Calculated properties

Task: estimate the r2SCAN+rVV10 result for SnTe (space group R3̄m).
Answer: ρ_calc 6.08 g/cc, energy above the convex hull of competing phases 22 meV per atom, cohesive energy E_c 3.25 eV atom⁻¹ and electronic density of states at the Fermi level N(E_F) 0.03 per eV per atom
In the lab, SnTe (Fm-3m) shows a cohesive energy of 568 kJ/mol, or 2.94 eV per atom (heats of formation). In the lab, SnTe (rock salt, Fm-3m) shows a density of 6.44 g/cm³ (300 K).

Q: What does r2SCAN+rVV10 give for Mn₂InTiTe₅ (space group P3)?
A: The ρ_calc is 5.36 g/cc, the energy above the convex hull of competing phases is 40 meV per atom, the cohesive energy E_c is 3.59 eV atom⁻¹ and the electronic density of states at the Fermi level N(E_F) is 0.13 per eV per atom.

Task: estimate the r²SCAN result for ordered CaSn₀.₅Si₀.₅Te₃ (space group C2/m).
Answer: ρ_calc 4.89 g/cc, energy above the convex hull of competing phases 59 meV per atom, cohesive energy E_c 3.38 eV atom⁻¹ and electronic density of states at the Fermi level N(E_F) 0.33 per eV per atom

Q: What does r²SCAN give for GaTiN (space group Pmmn) (no spin)?
A: The ρ_calc is 5.68 g/cc, the cohesive energy E_c is 5.35 eV atom⁻¹ and the electronic density of states at the Fermi level N(E_F) is 0.379 per eV per atom.

Q: What does r²SCAN give for Ga₂HfO₃ (space group P2₁/c)?
A: The ρ_calc is 7.37 g/cc, the energy above the convex hull of competing phases is 42 meV per atom, the cohesive energy E_c is 5.88 eV atom⁻¹ and the electronic density of states at the Fermi level N(E_F) is 0.05 per eV per atom.

Q: What does r²SCAN give for Be₄AlO₄N (space group R3̄m)?
A: The ρ_calc is 3.22 g/cc, the energy above the convex hull of competing phases is 77 meV per atom and the cohesive energy E_c is 6.13 eV atom⁻¹.

Task: estimate the r2SCAN+rVV10 result for MgV₂Se₃ (space group P6₃/mmc).
Answer: ρ_calc 5.31 g/cc, energy above the convex hull of competing phases 16 meV per atom and cohesive energy E_c 4.48 eV atom⁻¹

Q: What does r²SCAN give for CuBS₂ (space group Pna2₁)?
A: The ρ_calc is 4.07 g/cc, the energy above the convex hull of competing phases is -12 meV per atom and the cohesive energy E_c is 4.44 eV atom⁻¹.

Task: estimate the r2SCAN+rVV10 result for BiGa₂O₅ (space group Pmc2₁).
Answer: ρ_calc 7.76 g/cc, energy above the convex hull of competing phases 64 meV per atom, cohesive energy E_c 4.58 eV atom⁻¹ and electronic density of states at the Fermi level N(E_F) 0.04 per eV per atom

Q: What does r2SCAN+U give for Pt2CrTiO6 (space group P-1)?
A: The ρ_calc is 8.98 g/cc, the energy above the convex hull of competing phases is 61 meV per atom and the electronic density of states at the Fermi level N(E_F) is 0.09 per eV per atom.

Task: estimate the r²SCAN result for Co₂RhSi (space group R3̄m).
Answer: ρ_calc 8.46 g/cc, energy above the convex hull of competing phases 38 meV per atom, cohesive energy E_c 5.29 eV atom⁻¹ and electronic density of states at the Fermi level N(E_F) 0.63 per eV per atom

Task: estimate the r²SCAN result for Eu₂Y₂Se₅ (space group C2/m).
Answer: ρ_calc 5.47 g/cc, energy above the convex hull of competing phases 18 meV per atom, cohesive energy E_c 5.06 eV atom⁻¹ and electronic density of states at the Fermi level N(E_F) 0.11 per eV per atom

Task: estimate the r²SCAN result for Sr2ZnAsN (space group P21/m).
Answer: ρ_calc 4.84 g/cc, energy above the convex hull of competing phases -58 meV per atom and cohesive energy E_c 3.54 eV atom⁻¹

Q: What does r²SCAN give for Ga₃WN₅ (space group P2₁)?
A: The ρ_calc is 6.55 g/cc, the energy above the convex hull of competing phases is 157 meV per atom and the cohesive energy E_c is 4.93 eV atom⁻¹.

Task: estimate the r2SCAN+U result for Mn₂SiTeF₆ (space group Fdd2).
Answer: ρ_calc 3.68 g/cc and energy above the convex hull of competing phases 69 meV per atom

Task: estimate the r2SCAN+U+rVV10 result for CoSn₂O₆ (space group P2₁2₁2).
Answer: ρ_calc 6.52 g/cc and energy above the convex hull of competing phases 69 meV per atom

Q: What does r2SCAN+rVV10 give for Mn₅CP₂ (space group C2/m)?
A: The ρ_calc is 6.37 g/cc, the energy above the convex hull of competing phases is 44 meV per atom, the cohesive energy E_c is 4.43 eV atom⁻¹ and the electronic density of states at the Fermi level N(E_F) is 0.07 per eV per atom.

Q: What does r²SCAN give for HfSn₃ (space group Cmmm)?
A: The ρ_calc is 8.40 g/cc, the energy above the convex hull of competing phases is 58 meV per atom, the cohesive energy E_c is 4.18 eV atom⁻¹ and the electronic density of states at the Fermi level N(E_F) is 0.38 per eV per atom.

Q: What does r2SCAN+rVV10 give for SmBiMoO₅ (space group P1̄)?
A: The ρ_calc is 7.22 g/cc, the energy above the convex hull of competing phases is 66 meV per atom and the electronic density of states at the Fermi level N(E_F) is 0.17 per eV per atom.

Q: What does r²SCAN give for K₃AlTa₄Si₂O₁₇ (space group C2/m)?
A: The ρ_calc is 6.61 g/cc, the energy above the convex hull of competing phases is 85 meV per atom and the cohesive energy E_c is 6.49 eV atom⁻¹.

Task: estimate the r²SCAN result for TiBe3O (space group P3).
Answer: ρ_calc 3.17 g/cc, energy above the convex hull of competing phases 86 meV per atom, cohesive energy E_c 5.04 eV atom⁻¹ and electronic density of states at the Fermi level N(E_F) 0.24 per eV per atom

Task: estimate the r²SCAN result for W₃Ru₃Cd (space group P3̄m1).
Answer: ρ_calc 14.86 g/cc, energy above the convex hull of competing phases 190 meV per atom, cohesive energy E_c 6.11 eV atom⁻¹ and electronic density of states at the Fermi level N(E_F) 0.74 per eV per atom

Task: estimate the r²SCAN result for Ca2Bi2(PO4)3Cl (space group P1).
Answer: ρ_calc 4.70 g/cc, energy above the convex hull of competing phases 41 meV per atom and cohesive energy E_c 5.17 eV atom⁻¹

Task: estimate the r²SCAN result for α-Mg₂SiO₄.
Answer: ρ_calc 3.23 g/cc, energy above the convex hull of competing phases -28 meV per atom and cohesive energy E_c 5.86 eV atom⁻¹
Measurements on it find a density of 3.2 g/cm³ (forsterite, specific gravity).

Task: estimate the r²SCAN result for Cu₂Mg₂ZnO₅ (space group C2/m).
Answer: ρ_calc 5.49 g/cc, energy above the convex hull of competing phases 67 meV per atom and cohesive energy E_c 4.45 eV atom⁻¹

Q: What does r²SCAN give for Cu₂Au₄O₃ (space group P3̄m1)?
A: The ρ_calc is 13.24 g/cc, the energy above the convex hull of competing phases is 35 meV per atom, the cohesive energy E_c is 3.69 eV atom⁻¹ and the electronic density of states at the Fermi level N(E_F) is 0.24 per eV per atom.

Task: estimate the r²SCAN result for Pd₃InSi₄ (space group Cm).
Answer: ρ_calc 6.60 g/cc, energy above the convex hull of competing phases 73 meV per atom, cohesive energy E_c 4.52 eV atom⁻¹ and electronic density of states at the Fermi level N(E_F) 0.24 per eV per atom

Q: What does r2SCAN+rVV10 give for GaSnSbSe₅ (space group P6₃mc)?
A: The ρ_calc is 5.63 g/cc, the energy above the convex hull of competing phases is 101 meV per atom, the cohesive energy E_c is 3.22 eV atom⁻¹ and the electronic density of states at the Fermi level N(E_F) is 0.49 per eV per atom.

Task: estimate the r2SCAN+rVV10 result for Sn3Se7 (space group P-1).
Answer: ρ_calc 5.64 g/cc, energy above the convex hull of competing phases 15 meV per atom, cohesive energy E_c 3.32 eV atom⁻¹ and electronic density of states at the Fermi level N(E_F) 0.06 per eV per atom

Q: What does r2SCAN+rVV10 give for MgSn₂Sb₂ (space group Cmc2₁)?
A: The ρ_calc is 5.89 g/cc, the energy above the convex hull of competing phases is 140 meV per atom, the cohesive energy E_c is 2.90 eV atom⁻¹ and the electronic density of states at the Fermi level N(E_F) is 0.21 per eV per atom.

Task: estimate the r²SCAN result for V₃Ni₂Si (space group Fd3̄m).
Answer: ρ_calc 6.64 g/cc, energy above the convex hull of competing phases 67 meV per atom, cohesive energy E_c 5.02 eV atom⁻¹ and electronic density of states at the Fermi level N(E_F) 0.61 per eV per atom

Q: What does r²SCAN give for YRhB₂O₆ (space group P2₁/c)?
A: The ρ_calc is 5.41 g/cc and the cohesive energy E_c is 6.41 eV atom⁻¹.